Calculations on the gas-phase dissociation IrCp(PMe3)⁺ → IrCp⁺ + PMe3 with ωB97M-V//ωB97X-D3(BJ) (remark: not checked against measurements) yield a ΔE of dissociation at 0 K of 3.50 eV.
With ωB97M-V//ωB97X-D3(BJ), we obtain for the gas-phase dissociation MoCpMe2⁺ → MoCpMe + CH3⁺ (remark: not checked against measurements; a ground state's spin is unsure) a ΔE of dissociation at 0 K of 5.87 eV.
With ωB97M-V//ωB97X-D3(BJ), we obtain for the unimolecular decomposition SiH₃O⁻ → O + SiH₃⁻ in vacuum (parent molecule: siloxy radical) (remark: not checked against measurements) a ΔE of dissociation at 0 K of 6.37 eV.
With ωB97M-V//ωB97X-D3(BJ), we obtain for anion dissociation (RuH₂F⁻ → RuH₂ + F⁻, gas phase) (remark: not checked against measurements) a ΔE of dissociation at 0 K of 2.93 eV.
With ωB97M-V//ωB97X-D3(BJ), we obtain for the gas-phase dissociation HfCl2(NEt2)⁺ (rearranged) → HfCl2⁺ + NEt2 (remark: not checked against measurements) a ΔE of dissociation at 0 K of 5.29 eV.
Calculations on the gas-phase dissociation NbO(OMe)⁻ → NbO⁻ + OCH3 with ωB97M-V//ωB97X-D3(BJ) (remark: not checked against measurements; a ground state's spin is unsure) yield a ΔE of dissociation at 0 K of 4.06 eV.
Calculations on the gas-phase dissociation HfF4(OH2)⁺ (in loosely held pieces) → HfF3(OH2)⁺ + F with ωB97M-V//ωB97X-D3(BJ) (remark: not checked against measurements; DFT may falsely share the charge between the ion's pieces) yield a ΔE of dissociation at 0 K of 1.17 eV.
Calculations on the unimolecular decomposition BiF₅⁻ → F + BiF₄⁻ in vacuum with ωB97M-V//ωB97X-D3(BJ) (remark: not checked against measurements; unsure, as CCSD(T) disagrees) yield a ΔE of dissociation at 0 K of 1.87 eV.
With ωB97M-V//ωB97X-D3(BJ), we obtain for the gas-phase dissociation CCl3O⁺ (in loosely held pieces) → COCl2 + Cl⁺ (parent molecule: trichloromethoxy radical) (remark: not checked against measurements) a ΔE of dissociation at 0 K of 4.16 eV.
Calculations on the gas-phase Cl-loss channel [WCl₅(OH₂)]⁺ → [WCl₄(OH₂)]⁺ + Cl with ωB97M-V//ωB97X-D3(BJ) (remark: not checked against measurements; a structure keeps a stray imaginary mode) yield a ΔE of dissociation at 0 K of 1.96 eV.
With ωB97M-V//ωB97X-D3(BJ), we obtain for the gas-phase dissociation TaI5⁺ (rearranged) → TaI4 + I⁺ (remark: not checked against measurements; includes a large, rough spin-orbit shift) a ΔE of dissociation at 0 K of 3.74 eV.
Calculations on (SiCl₃)₂O⁺ → SiCl₃⁺ + SiCl₃O (gas phase) (parent molecule: hexachlorodisiloxane) with ωB97M-V//ωB97X-D3(BJ) (remark: not checked against measurements) yield a ΔE of dissociation at 0 K of 2.82 eV.